Calculated properties

α-cristobalite silicon dioxide
functional: PBEsol
energy relative to the C2/c structure: -3.03 meV/atom